Within HSE06, KScGeTe3 (P21/m, No. 11) is found to have a theoretical lowest direct bandgap of 1.28 eV, a theoretical electronic band gap Eg with SOC included of 1.07 eV and a theoretical lowest direct bandgap including spin-orbit interaction of 1.09 eV.
Within r2SCAN+rVV10, OsBr2Cl2 (Cmmm, No. 65) is found to have an abs(m_spin) on Os (SOC) of 1.01 Bohr magnetons and an abs(m_spin) on Cl (SOC) of 0.15 Bohr magnetons.
NaBaLaH6 (P3, No. 143) was studied in r²SCAN, where its electron band mass equals 0.96 m_e.
MnPuO4(OH)2 (Cm, No. 8) was studied in r2SCAN+U, where its opposite-spin valence band edge below the VBM equals 0.34 eV and its fully spin-polarised energy range at the bottom of the conduction band equals 0.76 eV.
LaCu3Ge (Cmcm, No. 63) was studied in r²SCAN, where its minimum Cu–Ge interatomic distance equals 2.43 Å and its minimum La–Ge interatomic distance equals 3.18 Å.
Sc6C2Sb3 (I4/mmm, No. 139) was studied in r²SCAN, where its elastic tensor component C11 equals 166 GPa, its elastic tensor component C12 equals 59.4 GPa, its elastic tensor component C13 equals 39.3 GPa, its elastic tensor component C33 equals 145 GPa, its elastic tensor component C44 equals 38.0 GPa and its elastic tensor component C66 equals 70.5 GPa.
Within r²SCAN, Ca2Pd4GeAs3 (P-4m2) is found to have a V/N of 18.9 Å³ per atom.
RbBaRhF6 (F-43m, No. 216) was studied in r²SCAN, where its electron effective mass mn* (density of states) equals 4.7 m_e, its effective conduction band density of states (300 K) equals 2.5e+20 per cm³, its energy offset of the second conduction band from the first equals 0.32 eV, its hole mass equals 10 m_e, its mdh* equals 30 m_e and its NV (300 K) equals 4.1e+21 per cm³.
CoPd2 (C2/m, No. 12) was studied in r²SCAN, where its Co 3d electron count per atom (filled states) equals 7.6, its occupied Co 3d band centre relative to EF equals -3.11 eV, its Pd 4d electron count per atom (filled states) equals 9.3 and its occupied Pd 4d band centre relative to EF equals -2.92 eV.
BaIrSi2 (C2221) was studied in r²SCAN, where its minimum Ir–Si interatomic distance equals 2.34 Å and its minimum Ba–Si interatomic distance equals 3.29 Å.
SrPd4Zn8 (I4/mmm, No. 139) was studied in r²SCAN, where its small-sphere absorption in water over the 400–700 nm range equals 25 μm²/μm³ and its small-sphere absorption in water over the 700–1350 nm range equals 3.4 μm²/μm³.
Hf4NiCu (P4/mmm, No. 123) was studied in r²SCAN, where its bulk modulus equals 131 GPa.
Within r²SCAN, the 193Ir nuclear gamma resonance (NGR) spectrum of CaIr3Si2 (Imma, No. 74) is found to have a mean isomer shift δ with respect to metallic iridium of -0.32 mm/s.
PdAu2Bi (F-43m, No. 216) was studied in r²SCAN, where its V/N equals 19.4 Å³ per atom.
Within r²SCAN, SrAg2As2 (I4/mmm) is found to have an unscreened Drude plasma energy of 3.13 eV, a lowest bare plasma energy over all polarisations of 3.04 eV, an energy of the lowest plasmon mode of 13.35 eV, a plasmonic quality factor −ε1/ε2 at 633 nm of 0.03, an αs (opaque sample) of 57 % and a visible transmittance T_vis at a film thickness of 10 nm of 44 %.
Na2In3GaBr6 (C2/m, No. 12) was studied in r2SCAN with spin–orbit coupling, where its valence-band spin splitting equals 0.00 meV, its linear spin-splitting coefficient for holes equals 0.00 eV Å, its conduction-band spin splitting equals 0.00 meV and its spin-splitting parameter α of the conduction band equals 0.00 eV Å.
Nb5Pd4P4 (I4/m) was studied in r²SCAN, where its Im ε_inter at ħω = 3 eV equals 16 and its Im ε_inter at ħω = 5 eV equals 10.
ZrFe6Al6 (Immm, No. 71) was studied in r²SCAN, where its intraband plasma frequency equals 3.01 eV, its rms electron group velocity at EF equals 3.28 ×10⁵ m/s, its product of resistivity and mean free path equals 19.9 ×10⁻¹⁶ Ω m², its smallest principal plasma frequency equals 2.27 eV, its largest principal plasma frequency equals 4.04 eV and its ρ0λ along the best axis equals 11.9 ×10⁻¹⁶ Ω m².
HgGe2Br4 (Cm, No. 8) was studied in HSE06, where its theoretical band gap equals 2.35 eV.
Within r²SCAN, Sc2Ni3PtGa2 (P3m1, No. 156) is found to have an Im ε_inter at ħω = 3 eV of 12 and an Im ε_inter at ħω = 5 eV of 7.5.
Ca2Zn3 (Immm, No. 71) was studied in r²SCAN, where its reflectivity (450 nm) equals 57 %, its reflectivity (550 nm) equals 67 %, its reflectivity (633 nm) equals 73 % and its reflectivity (650 nm) equals 74 %.
Mg2Zn4Ga5 (Immm, No. 71) was studied in r²SCAN, where its intraband plasma frequency equals 7.37 eV, its rms electron group velocity at EF equals 10.7 ×10⁵ m/s, its product of resistivity and mean free path equals 10.4 ×10⁻¹⁶ Ω m², its smallest principal plasma frequency equals 6.43 eV, its largest principal plasma frequency equals 8.49 eV and its ρ0λ along the best axis equals 8.40 ×10⁻¹⁶ Ω m².
K2PuO4(O2) (C2/m, No. 12) was studied in r²SCAN, where its NV (300 K) equals 2.5e+20 per cm³, its splitting between the top valence band and the next same-spin band equals 0.50 eV and its energy separation between the spin-up and spin-down valence-band maxima equals 0.20 eV.
Ba4BiAsO (I4mm, No. 107) was studied in r2SCAN+rVV10, where its ratio of bulk modulus to shear modulus equals 1.87, its longitudinal elastic wave velocity (vl) equals 3.34 km s⁻¹, its transverse sound velocity equals 1.86 km s⁻¹, its average speed of sound equals 2.08 km s⁻¹, its Debye characteristic temperature equals 189 K and its minimum lattice contribution to the thermal conductivity equals 0.37 W m-1 K-1.
Sc2GaSn3 (I41/amd) was studied in r²SCAN (remark: metallic, and in good metals electrons carry most of the heat), where its ratio of bulk modulus to shear modulus equals 1.58, its longitudinal elastic wave velocity (vl) equals 4.53 km s⁻¹, its transverse sound velocity equals 2.65 km s⁻¹, its average speed of sound equals 2.94 km s⁻¹, its Debye characteristic temperature equals 312 K and its minimum lattice contribution to the thermal conductivity equals 0.70 W m-1 K-1.
CsSrBr2Cl (P4/mmm, No. 123) was studied in r2SCAN+rVV10, where its energy separation ΔE to the next valence band equals 0.04 eV.
Within r²SCAN, Pd8Ga2B (C2/m, No. 12) is found to have a reflectivity (450 nm) of 54 %, a reflectivity (550 nm) of 58 %, a reflectivity (633 nm) of 59 % and a reflectivity (650 nm) of 59 %.
Within r²SCAN, Ca2Pt3InGe4 (P-4m2, No. 115) (remark: metallic, and in good metals electrons carry most of the heat) is found to have a ratio of bulk modulus to shear modulus of 4.21, a longitudinal elastic wave velocity (vl) of 3.88 km s⁻¹, a transverse sound velocity of 1.65 km s⁻¹, an average speed of sound of 1.86 km s⁻¹, a Debye characteristic temperature of 205 K and a minimum lattice contribution to the thermal conductivity of 0.55 W m-1 K-1.
Ba2In3GaAl4 (P-4m2) was studied in r²SCAN, where its reflectivity (450 nm) equals 64 %, its reflectivity (550 nm) equals 60 %, its reflectivity (633 nm) equals 58 % and its reflectivity (650 nm) equals 58 %.
LaPdAu4 (F-43m, No. 216) was studied in r²SCAN, where its density of states at the Fermi energy equals 0.59 per eV per atom.
Within r2SCAN+U, NdVO3 (P-1, No. 2) is found to have an average partial charge on neodymium by Bader partitioning of 2.20 e, an average partial charge on vanadium by Bader partitioning of 1.92 e and an average partial charge on oxygen by Bader partitioning of -1.37 e.
Ta6MoIr (I4/mmm, No. 139) was studied in r²SCAN, where its rigidity modulus equals 106 GPa, its Young's modulus equals 277 GPa, its ν equals 0.31, its density equals 16.7 g/cm³, its bulk modulus −V(∂P/∂V) equals 236 GPa and its universal elastic anisotropy index equals 0.04.